First-principles data

LiNbO3-type ZnGeO3 [R3c], +2% uniaxial strain along [11-20], other dimensions held / PET-OMAD-S (machine-learned potential) / strain energy per atom 4.469 meV/atom / longitudinal stress in uniaxial tension (+) or compression (−) 7.294 GPa
RuIr2CuAl4 [P4mm] / MS-PBEl / D(E) averaged from about 0.2 eV below to about 0.2 eV above E_F 0.231 states/eV per atom
Al₃In₂As₄Sb [R3m] / optB88-vdW (remark: doubtful: it includes the strain energy of another functional's geometry) / E_f -0.34 eV atom⁻¹
CuHg₄ [I4/mmm] / BEEF-vdW (remark: doubtful: it relaxed to a cell whose proportions differ from the given one's by over 8%) / E_f 0.24 eV atom⁻¹